First-principles data

At the rev-vdW-DF2 level, the elementary step Si3H8* → SiH3SiH2SiH2* + H* on tetragonal MoSi2(112) (Si termination) with N(CH3)2 pre-adsorbed at 4.0 per nm² (periodic surface cell of 1.24 square nanometres) (remark: this method missed its lab check on clean surfaces' barriers) shows an activation energy from the adsorbed reactant of 0.84 eV, a reverse activation barrier from the separately adsorbed products of 1.29 eV and a transition-state energy referenced to the vapor-phase reactant of 0.40 eV.

According to r2SCAN+rVV10, Cl2/Si(111):Cl, with each top-layer Si bonded to a single Cl (associative (non-dissociative) adsorption at 0.87 nm⁻²) (remark: not checked against measurements) has an Ead (negative values indicate attraction to the surface) of -0.17 eV.

At the RPBE//r2SCAN+rVV10 level, the reaction Sb2(g) → Sb2* (adsorption of a growth species) on clean GaAs(110) (1.35 nm² cell) (remark: not checked against measurements) shows an adsorption energy E_ads (negative if bound) of -0.88 eV.

According to PW6B95-D3(BJ)//ωB97X-D3(BJ), the gas-phase silylation Mo((CH3)3CN)2Cl2 + Si2H6 → Mo((CH3)3CN)2(SiH3)Cl + SiH3Cl (remark: not checked against measurements) has a ΔrH(298 K) of 8.0 kJ mol⁻¹.

According to PBEsol, antipolar orthorhombic (Pbca) Hf0.25Zr0.75O2 with Ca on 6.25% of the cation sites and compensating vacancies on 3.12% of the O sites (stress-free, one quasi-random Zr23Hf7Ca2O62 cell) (remark: not checked against measurements) has a ΔE vs. Pca2_1 of -13.7 meV per formula unit.

At the transition-state theory on r2SCAN+rVV10 with PBEsol's prefactor level, an individual Sn adatom at the Hf(0001) B-step with triangular microfacets (remark: this method missed its lab check on barriers; the program warned about an electronic state; the slab's magnetism may be an artefact) shows a per-path rate constant for interlayer hopping down the step at 25 °C of 4.6e-05 s⁻¹, a per-path rate constant for interlayer hopping down the step at 100 °C of 0.092 s⁻¹, a per-path rate constant for interlayer hopping down the step at 250 °C of 530 s⁻¹ and a per-path rate constant for interlayer hopping down the step at 400 °C of 64000 s⁻¹.

According to harmonic transition-state theory on RPBE//rev-vdW-DF2, surface decomposition of SiBrCH3* to SiCH3* + Br* on the Si termination of Mo5Si3(110) has a log10 k_fwd (s⁻¹) at 200 °C of 6.5, a log10 k_fwd (s⁻¹) at 300 °C of 7.6, a log10 k_fwd (s⁻¹) at 400 °C of 8.3 and a 300 °C reverse rate constant per site at unit coverages, log10(k/s⁻¹) of 3.9.

According to r²SCAN, an O atom (bonded to 3 In and 1 Ga; to 2 In and 1 Ga without the defect; 3.03 Å from the defect) at an O vacancy (charge +2; the missing O was bonded to 2 In and 1 Ga; nearest metals Ga at 1.3 Å, In at 2.4 Å, In at 2.5 Å, Zn at 2.9 Å and In at 3.3 Å) in amorphous indium gallium zinc oxide with an atomic ratio of In:Ga:Zn = 10:1:1 (remark: not checked against measurements; a learned potential made the glass; includes a lasting rearrangement of the glass; without the cell's charged background, about 0.2 eV higher per unit of positive charge; with the core hole its sign may differ) has an O 1s XPS binding energy shift (initial-state approximation) referenced to the mean of all O sites in the defect-free film of -0.28 eV and an initial-state O 1s core-level shift (CLS) from the same atom's binding energy in the pristine structure of -0.06 eV.

According to r²SCAN, the complex formed by interstitial hydrogen and fluorine substituting for nitrogen in wurtzite gallium(III) nitride [P6_3mc, no. 186] (M_tot = 0 μ_B at q = +3, M_tot = 1 μ_B at q = +2) (remark: one charge is never the lowest (negative U); the pair isn't bound at some charges; one vibration describes it poorly; from an extrapolated curve; such barriers missed their lab check, and real ones can be far lower) has an electron capture barrier Eb (classical, CCD, initial charge state q = +3) of 0.08 eV, a Marcus activation energy for electron capture by the defect in charge state +3 of 0.10 eV and an Eb (Marcus), hole capture, q = +2 of 0.21 eV.

According to HISS, a Ge dangling bond bonded to two Si atoms and one Ge atom near the interface between SiO2 and fully relaxed Si0.75Ge0.25(001) (1.4 Å into the Si0.75Ge0.25 from interface 1, total charge +1, reaction: Ge-H + H on an anion → bare Ge + H2) (remark: one path at one site in one model; the reactants have a lower arrangement; the same calculation in HSE06 missed its lab check) has a barrier for the forward reaction of 0.22 eV and an energy of the final state relative to the initial state of -0.15 eV.

According to HSE06 + transition-state theory with a kT/h prefactor, O vacancy in the vicinity of the a-SiO2/a-Al2O3 interface (2.6 Å into the amorphous Al2O3 from interface 1, total charge 0, reaction: the O vacancy + H2 → 2 H on its cations) (remark: one path at one site in one model; not checked against measurements) has a log10 of the forward rate constant (s⁻¹) from the ZPE-corrected barrier at 125 °C of 9.4, a log10 of the forward rate constant (s⁻¹) from the ZPE-corrected barrier at 400 °C of 11.1, a log10 k_−1 (k_−1 in s⁻¹, reverse step, ZPE-corrected) at 125 °C of -16.4 and a log10 k_−1 (k_−1 in s⁻¹, reverse step, ZPE-corrected) at 400 °C of -4.2.

At the DLPNO-CCSD(T)/CBS//B3LYP-D4 plus ωB97M-V/SMD solvation level, the aqueous cleavage of the Si-O bond of Si(OH)2-O in the ring Si(OH)2O(SiH2O) (a cluster model of strained SiO2) by HF with HCl (3 additional explicit water molecules, 1 M preassociated etchant, associative pathway) (remark: this method missed its lab check; the change with temperature is unreliable) shows a log₁₀(k_TST/s⁻¹) per bond (80 °C, [preassociated etchant] = 1 M) of 7.0.